Simulation summary

VO[BO₂F(OH)] in P-1, #2
functional: r²SCAN+U+rVV10
bulk modulus B: 24 GPa

TlOCl in Pmmn, #59
functional: optB86b-vdW
magnetic moment: 0.00 μ_B/atom